Simulation summary

We ran r2SCAN on an In atom (bonded to 6 O; 3.07 Å from the defect) at interstitial H (charge -1; as a hydroxyl; nearest metals Ga at 2.5 Å, In at 2.6 Å, Zn at 2.8 Å, Zn at 2.9 Å and In at 3.1 Å) in am-InGaZnO4 (remark: not checked against measurements; a learned potential made the glass; it may ionize in a larger cell; metals trap two of the electrons, and in HSE06 such forms are almost never as stable as charge +1; without the cell's charged background, about 0.2 eV higher per unit of positive charge; with the core hole its sign may differ) and found that its In 1s binding energy shift in the initial-state approximation, relative to the In mean in the pristine film is -0.04 eV and its In 1s binding energy shift in the initial-state approximation, relative to the same atom without the defect is 0.15 eV.